First-principles data

## Cl/Si(100)-(2×1) with Cl-Si-Si-Cl dimers, etch step (*Si)2(*SiCl)SnCl + HCl(g) → (*Si)(*SiCl)SnCl2 + *SiH (HCl breaking the Sn-Si back bond; Sn in place of the reacting Si atom), simulation cell of 1.18 nm²
transition-state theory on r²SCAN+rVV10 results
remark: this method missed its lab check on barriers; a higher saddle may lie on the way; a lower path may exist
log10 of the reaction rate per free site in s⁻¹ from the gas phase at 1 Torr and 25 °C: -19.0
log10 of the reaction rate per free site in s⁻¹ from the gas phase at 1 Torr and 250 °C: -9.6
log10 of the reaction rate per free site in s⁻¹ from the gas phase at 1 Torr and 600 °C: -4.5
log₁₀ of the surface reaction rate constant k (s⁻¹) from the adsorbed state at 25 °C: -12.9
log₁₀ of the surface reaction rate constant k (s⁻¹) from the adsorbed state at 250 °C: -2.5

## the gas-phase dissociation AlMe(O2CH)⁺ → Al(O2CH) + CH3⁺
ωB97M-V//ωB97X-D3(BJ) results
remark: not checked against measurements
energy of dissociation at 0 K: 5.28 eV

## α-ThSi2-type SrSi2, structure optimized with r2SCAN
HSE06 + Boltzmann transport with a constant mean free path results
remark: not checked against measurements
three-axis-averaged transverse orbital Δρ/ρ(0) at Bℓ = 100 T nm (ℓ the mean free path): 2.4 %
three-axis-averaged transverse orbital Δρ/ρ(0) at Bℓ = 1000 T nm (ℓ the mean free path): 50 %
orbital Δρ∥/ρ0 averaged over three axes at Bℓ = 100 T·nm: 1.3 %
orbital Δρ∥/ρ0 averaged over three axes at Bℓ = 1000 T·nm: 22 %

## wurtzite Al0.67Sc0.33N co-doped with Zn (8.33% of cation sites) and Ti (8.33% of cation sites), stress-free, Al24Sc16Ti4Zn4N48 SQS supercell, one configuration
hybrid DFT (HSE06) results
remark: this method missed its lab check
computed band gap Eg (counting any defect levels): 2.99 eV

## Ta adatom on bare MgO(100), adsorption only, no surface reaction
HSE06+D3(BJ)//r²SCAN+rVV10 results
remark: the same calculation in r2SCAN+rVV10 missed its lab check
adsorption energy relative to the isolated gas-phase atom (positive = exothermic): 2.11 eV

## baddeleyite (ZrO2), defect pair of carbon at the oxygen position and germanium at the zirconium position, -2 charge state, on the oxygen site with 4 zirconium neighbors between 2.15 and 2.27 Å
DFT (r2SCAN) results
remark: such values missed their lab check
initial-state shift in O 1s core-electron binding energy (ΔCEBE) from its perfect-crystal value, for a single atom 2.2 Å from the defect center: 0.05 eV
initial-state shift in O 1s core-electron binding energy (ΔCEBE) from its perfect-crystal value, for a single atom 2.4 Å from the defect center: 0.05 eV
initial-state O 1s BE shift vs. pristine bulk (one atom at 2.6 Å from the defect center, lower-valued of 2 distinct environments there): -0.98 eV
O 1s BE(defective) − BE(pristine), initial state only, single atom, higher-valued of 2 kinds of site at 2.6 Å from the defect centre: -0.75 eV
initial-state shift in O 1s core-electron binding energy (ΔCEBE) from its perfect-crystal value, for a single atom 2.8 Å from the defect center: 0.10 eV
initial-state O 1s BE shift vs. pristine bulk (one atom at 3.1 Å from the defect center, lower-valued of 2 distinct environments there): -0.86 eV

## 4H-SiC, silicon self-interstitial, 4H polytype, charge 0, Cs symmetry, local vibrational mode: the 2nd highest of 4 found about its light atoms, mainly a stretch of Si-Si, in a phonon gap
HSE06 at r²SCAN's lattice results
remark: its lab check passed, but had no case like this; further local modes may be missing
ν_harm: 717 cm^-1

## amorphous InGaZnO4 (cooled at 3 K/ps), In atom (bonded to 5 O at 2.07 to 2.27 Å), defect-free, quenched sample 1
HSE06 on r²SCAN geometries results
remark: such values missed their lab check, which had only other elements; a learned potential made the glass
C_Q(¹¹⁵In): 102 MHz